Calculated properties

Compound, Case, Theory, Remark, ω_soft (E ∥ a) [cm⁻¹], Frequency of the soft mode polarized along b [cm⁻¹], Soft-mode frequency along the c axis [cm⁻¹], Soft-mode share of the a-axis lattice permittivity, Soft-mode share of the b-axis lattice permittivity, Soft-mode fraction of the ionic dielectric constant along c
anatase TiO2 co-doped with 2 Y on Ti and 2 F on O sites per 8 formula units, "most stable configuration found, cell and ions fully relaxed, P-1 symmetry, ideal anatase axes (a ≤ b)", r²SCAN+rVV10, this method missed its lab check; the anatase cell is partly reconstructed, 88, 88, 145, 0.14, 0.24, 0.13
rutile TiO2, "(101) film strained 50% of the way to the lattice of RhO2, space group P21/c, the ideal rutile cell's axes", DFT (PBEsol), the same calculation in r2SCAN+rVV10 missed its lab check; r2SCAN+rVV10 missed a lab check of how strain shifts anatase's soft mode; undoped rutile TiO2 comes out much too soft, 76, 111, 76, 0.38, 0.94, 0.84